First-principles data

## ZrNi₄In (space group #216)
r²SCAN results
Zr 4d partial density of states at the Fermi level per eV per Zr atom: 0.51
Ni 3d partial density of states at the Fermi level per eV per Ni atom: 0.76
In 5s partial density of states at the Fermi level per eV per In atom: 0.027
In 5p partial density of states at the Fermi level per eV per In atom: 0.58

## ordered Cu₃Sn₀.₅Ge₀.₅ (space group #187)
r²SCAN results
Cu 3d partial density of states at the Fermi level per eV per Cu atom: 0.089
Sn 5s partial density of states at the Fermi level per eV per Sn atom: 0.050
Sn 5p partial density of states at the Fermi level per eV per Sn atom: 0.43
Ge 4s partial density of states at the Fermi level per eV per Ge atom: 0.060
Ge 4p partial density of states at the Fermi level per eV per Ge atom: 0.42

## RhPd3Pt3 (space group R-3)
r²SCAN results
Rh 4d partial density of states at the Fermi level per eV per Rh atom: 1.38
Pd 4d partial density of states at the Fermi level per eV per Pd atom: 0.95
Pt 5d partial density of states at the Fermi level per eV per Pt atom: 1.15

## Sc₂Ir₃Ga₅ (space group #36)
r²SCAN results
Sc 3d partial density of states at the Fermi level per eV per Sc atom: 0.61
Ir 5d partial density of states at the Fermi level per eV per Ir atom: 0.38
Ga 4s partial density of states at the Fermi level per eV per Ga atom: 0.035
Ga 4p partial density of states at the Fermi level per eV per Ga atom: 0.30

## LuPdGa₂ (space group #63)
r²SCAN results
Lu 5d partial density of states at the Fermi level per eV per Lu atom: 0.58
Lu 4f partial density of states at the Fermi level per eV per Lu atom: 0.002
Pd 4d partial density of states at the Fermi level per eV per Pd atom: 0.16
Ga 4s partial density of states at the Fermi level per eV per Ga atom: 0.026
Ga 4p partial density of states at the Fermi level per eV per Ga atom: 0.24

## Sc₃Ir (space group #71)
r²SCAN results
Sc 3d partial density of states at the Fermi level per eV per Sc atom: 0.82
Ir 5d partial density of states at the Fermi level per eV per Ir atom: 0.28

## Ca₂Ag₃Al₅ (space group #72)
r²SCAN results
Ca 3d partial density of states at the Fermi level per eV per Ca atom: 0.40
Ag 4d partial density of states at the Fermi level per eV per Ag atom: 0.066
Al 3p partial density of states at the Fermi level per eV per Al atom: 0.48

## Ba2Ir3CuSb4 (space group P-4m2)
r²SCAN results
Ba 5d partial density of states at the Fermi level per eV per Ba atom: 0.40
Ir 5d partial density of states at the Fermi level per eV per Ir atom: 0.62
Cu 3d partial density of states at the Fermi level per eV per Cu atom: 0.15
Sb 5s partial density of states at the Fermi level per eV per Sb atom: 0.039
Sb 5p partial density of states at the Fermi level per eV per Sb atom: 0.41